Computed values

Q: What does DFT (r2SCAN) give for AlZnNi6 (P4/mmm)?
A: The permittivity at 633 nm (ε1) is -12 and the permittivity at 633 nm (ε2) is 22.

Q: What does DFT (r2SCAN) give for Ga4InPt (P21/m)?
A: The permittivity at 633 nm (ε1) is -20 and the permittivity at 633 nm (ε2) is 31.

Task: estimate the DFT (r2SCAN) result for Ga2In2Pt4Ba3 (P-3m1).
Answer: permittivity at 633 nm (ε1) -3.7 and permittivity at 633 nm (ε2) 15

Q: What does DFT (r2SCAN) give for SnRu2Mg (P4/mmm)?
A: The permittivity at 633 nm (ε1) is 3.6 and the permittivity at 633 nm (ε2) is 8.1.

Q: What does DFT (r2SCAN) give for Au2AgCa (P4/mmm)?
A: The permittivity at 633 nm (ε1) is -12 and the permittivity at 633 nm (ε2) is 12.

Q: What does DFT (r2SCAN) give for Ni2CoV (P4/mmm)?
A: The permittivity at 633 nm (ε1) is -5.6 and the permittivity at 633 nm (ε2) is 45.

Q: What does DFT (r2SCAN) give for GaIrRhMn (F-43m)?
A: The permittivity at 633 nm (ε1) is 7.8 and the permittivity at 633 nm (ε2) is 20.

Task: estimate the DFT (r2SCAN) result for ScHf2Ir3 (P4/mmm).
Answer: permittivity at 633 nm (ε1) -0.59 and permittivity at 633 nm (ε2) 21

Task: estimate the DFT (r2SCAN) result for Zn11RhLa (C2/m).
Answer: permittivity at 633 nm (ε1) -5.6 and permittivity at 633 nm (ε2) 23

Q: What does DFT (r2SCAN) give for Au2CuV (P4/mmm)?
A: The permittivity at 633 nm (ε1) is -9.8 and the permittivity at 633 nm (ε2) is 24.

Q: What does DFT (r2SCAN) give for Ga2Pd6Ca3 (Im-3m)?
A: The permittivity at 633 nm (ε1) is -4.7 and the permittivity at 633 nm (ε2) is 16.

Task: estimate the DFT (r2SCAN) result for AlAuCa (P-62m).
Answer: permittivity at 633 nm (ε1) -3.5 and permittivity at 633 nm (ε2) 11